Computed values

formula, symmetry, functional, remark, net magnetic moment [μB per atom]
Ag4 Ru1, P-1, PBEsol, not the ground state, 0.00
Cr1 Mg1 O2, P4/mmm, PBEsol, not the ground state, 0.52